Si(100)-(2×1), with one H on each dimer atom, MoOCl4 adsorbed, 1.18 nm² cell
functional: r2SCAN+rVV10
remark: an electron probably moves on adsorption
d_min(Mo_molecule–H_surface): 2.23 Å

model SiOCH: methylated a-SiO2, 2.8 Si-CH3 nm⁻², 1.4 OH nm⁻², MoO2Cl2 adsorbed on a full inhibitor layer of bis(dimethylamino)dimethylsilane (bound by SiMe2(NMe2)2 + H* → SiC4H12N* + C2H7N; 0.7 per nm²), surface cell area 1.45 nm²
functional: r2SCAN+rVV10
remark: one patch of a glass that a learned potential made; the slab may have a lower form
d_min(Mo_molecule–H_surface): 3.12 Å
precursor Mo height above the top non-hydrogen atom of the undisturbed layer: -1.1 Å
net Bader charge on the adsorbed molecule: -0.01 e